DFT results

At the LDA level, the point defect Va_C[0] (next to 1 Cr, 3 Ti and 2 V) in Ti4VCrC4 in C2/m, no. 12 (30-site supercell) shows a mean radial displacement of the defect's first coordination shell (positive outward) of 0.064 Å and a displacement d_max of the most displaced host atom of 0.123 Å.
According to LDA, a neutral Ag-on-Y antisite in YAg4In in F-43m (24-atom cell) has a mean radial displacement of the defect's first coordination shell (positive outward) of -0.049 Å and a displacement d_max of the most displaced host atom of 0.271 Å.
At the PBE level, the point defect Va_S[0] in Cd4Se3S in P-43m, no. 215 (32-site supercell) shows a mean radial displacement of the defect's first coordination shell (positive outward) of -0.041 Å and a displacement d_max of the most displaced host atom of 0.695 Å.
At the PBE level, the point defect Va_Co[0] in Fe4Co in I4/m, no. 87 (25-site supercell) shows a mean radial displacement of the defect's first coordination shell (positive outward) of -0.083 Å and a displacement d_max of the most displaced host atom of 0.084 Å.
According to r2SCAN, the point defect Va_Fe[0] in Fe2PtNi in Cmmm, no. 65 (32-site supercell) has a mean radial displacement of the defect's first coordination shell (positive outward) of -0.027 Å and a displacement d_max of the most displaced host atom of 0.054 Å.
According to PBE, the point defect Va_Zr[0] in HfZrO4 in P-4m2, no. 115 (24-site supercell) has a mean radial displacement of the defect's first coordination shell (positive outward) of 0.104 Å and a displacement d_max of the most displaced host atom of 0.194 Å.
At the PBEsol level, the point defect Va_Co[0] in γ-brass Co2Zn11 (26-site supercell) shows a mean radial displacement of the defect's first coordination shell (positive outward) of -0.009 Å and a displacement d_max of the most displaced host atom of 0.086 Å.
According to PBEsol, the point defect Va_Cu[0] in Sr3Sc2Cu2O5S2 in I4/mmm, no. 139 (28-site supercell) has a mean radial displacement of the defect's first coordination shell (positive outward) of 0.017 Å and a displacement d_max of the most displaced host atom of 0.295 Å.
According to r2SCAN, the point defect Hf_Ta[0] in HfTaSi2 in P4/mmm, no. 123 (32-site supercell) has a mean radial displacement of the defect's first coordination shell (positive outward) of 0.039 Å and a displacement d_max of the most displaced host atom of 0.039 Å.
According to PBE, the point defect Va_Mo[0] (site 3 of 5) in TaWMo5P7 in P3m1, no. 156 (42-site supercell) has a mean radial displacement of the defect's first coordination shell (positive outward) of -0.070 Å and a displacement d_max of the most displaced host atom of 0.074 Å.
According to PBEsol, the point defect Va_Ge[0] (site 3 of 3) in SiGe in Cm, no. 8 (32-site supercell) has a mean radial displacement of the defect's first coordination shell (positive outward) of -0.320 Å and a displacement d_max of the most displaced host atom of 0.490 Å.
At the PBEsol level, the point defect Va_N[0] (next to 3 Hf and 3 Ti) in HfZrTiN3 in P3m1, no. 156 (24-site supercell) shows a mean radial displacement of the defect's first coordination shell (positive outward) of 0.051 Å and a displacement d_max of the most displaced host atom of 0.081 Å.